First-principles data

orthorhombic copper niobate by r2SCAN (remark: the magnetic order is undecided) -> magnetic moment per atom 0.11 μB per atom
Zn16Sn15O45(SeO3) [R3] by r2SCANh -> magnetic moment per atom 0.00 μB per atom
AgBiS2 [Fd-3m] by r2SCAN+rVV10 -> magnetic moment per atom 0.00 μB per atom
Th₂Tc₂FeCoSi₄ [Ibam] by r2SCAN -> magnetic moment per atom 0.00 μB per atom
Al₄Si₂C₅ [P1] by r2SCAN -> magnetic moment per atom 0.00 μB per atom
K2GeSi10 [Ama2] by HSE06 -> magnetic moment per atom 0.00 μB per atom
HAs₃O₈ [P1] by r2SCAN+D4 -> magnetic moment per atom 0.00 μB per atom
C₂H₆BPO₃ [P3] by r2SCAN+rVV10 -> magnetic moment per atom 0.00 μB per atom
SrAu₂O₂ [I4₁/amd] by r2SCAN -> magnetic moment per atom 0.00 μB per atom
Na₃Al₁₆Ge₂ [Cmmm] by r2SCAN+rVV10 -> magnetic moment per atom 0.00 μB per atom
MnPt₂Zn₂Al₂ [R3̄m] by r2SCAN -> magnetic moment per atom 0.00 μB per atom
Bi₂Zr₆O₁₅ [Pc] by r2SCAN -> magnetic moment per atom 0.00 μB per atom